Simulation summary

thermal ALD of HfN on Hf/N-terminated HfN(100) from Hf(N(CH3)2)4, then H2, then NH3, doses: 10 Pa for 2 s then 100 Pa for 10 s then 100 Pa for 10 s, with 5 s purges / a mean-field microkinetic model on r2SCAN+rVV10//rev-vdW-DF2 (worse than guessing on published processes) (remark: this model missed its lab check; the model lacks some of a nitride's states, so a lack of growth may be false; growth from the precursor alone may be false; the model has no sink for the precursor's carbon, so any that stays limits growth; unlimited, CVD-like growth from an endless supply of gas, off the film's composition, with solid C favoured) / net Hf growth per cycle at 400 °C 2.2 atoms/nm² / net N growth per cycle at 400 °C 2.9 atoms/nm²